Computed values

When BaCdO₂ in R3̄m is calculated with r2SCANh, the calculated band-gap energy is 2.94 eV.
When Br₄C₃GeLi₂ in P3̄m1 is calculated with r2SCAN+rVV10, the crystal density is 3.37 g/cm^3, the E_coh is 4.46 eV per atom and the N(EF) is 0.006 per eV per atom.
We ran r2SCAN+U on F₆MnSn in Fm3̄m and found that its largest site-resolved magnetic moment is 4.27 μB, its magnetization is 0.00 T and its FM stabilisation energy against the most favourable competing order is -7.4 meV per magnetic atom.
When AgF₃Mn in Cmcm is calculated with r2SCAN+U, the volume per atom is 13.2 Å³ per atom.